Q: What does DFT-LDA give for a 2D sheet of Sc2Ge2S5 in P-3m1, trigonal (1-layer)?
A: The ionization energy is 6.1 eV.

Q: What does MACE-MPA-0 (machine-learned potential) give for SrCu2B2O6 in I4/mcm (remark: not the ground state)?
A: The ΔH_f is -2.0 eV atom⁻¹.

Q: What does HSE06@PBE give for a 2D sheet of PtSnS2Se2 in Pm, monoclinic (N = 2 layers)?
A: The calculated energy band gap is 1.5 eV.

Q: What does r2SCAN meta-GGA give for NiFe4 in I4/m, tetragonal?
A: The near-Fermi-level density of states (DOS, window half-width ≈ 0.2 eV) is 0.615 states/eV per atom, the spin polarisation near the Fermi level is -59.99 % and the largest single-site spin moment (m_max) is 2.744 Bohr magnetons.

Task: estimate the DFT (PBE) result for a Mg(i)^0 center in ZnHg2Mg2Te5 in Cm, monoclinic (supercell size: 30 atoms, reference: pure elements) (remark: doubtful: it includes the strain energy of another functional's geometry).
Answer: E_f 0.3 eV

Q: What does MACE-MPA-0 (machine-learned potential) give for HgYCsS3 in Cmcm, orthorhombic?
A: The bulk modulus K is 27 GPa.

Task: estimate the PET-MAD-S 1.6 (machine-learned potential) result for VTaC2 (11-20) in R-3m, rhombohedral (9.2-Å-thick slab).
Answer: surface energy 3.5 J/m²

Q: What does revPBE give for a Se(As) center (next to 1 Al and 3 In) in Al2GaIn2As5 in Cm, monoclinic (substitution level 1/15) (remark: doubtful: it includes the strain energy of another functional's geometry)?
A: The energy of substitution is 0.0 eV.

Q: What does SevenNet-0 (machine-learned potential) give for AlGaIn2O6 in Cm, monoclinic?
A: The ΔH_f is -1.9 eV atom⁻¹.

Q: What does DFT (PBE) give for a thin film exposing the (10-10) face of Co (cobalt) (t ≈ 11 Å, outermost Co atoms replaced with Fe)?
A: The magnetic moment per atom is 1.9 μB per atom.

Q: What does PBE+D3(BJ) give for a Sb(Se) center (site 2 of 4) in Pt5S2Se8 in P-3m1, trigonal (12.5% Sb doping)?
A: The lattice parameter along the a axis is 3.747 Å, the lattice constant c is 24.06 Å, the mean dopant–neighbour distance over the 3 closest atoms is 2.634 Å and the atomic volume change ΔΩ/Ω_0 is 1.589 %.

Task: estimate the r2SCAN meta-GGA result for hexagonal nickel selenide (10-10) (6.3-Å-thick slab).
Answer: avg. NN distance r_NN 2.430 Å, film thickness t from the outermost nuclear positions 5.117 Å and shortest interatomic distance 2.415 Å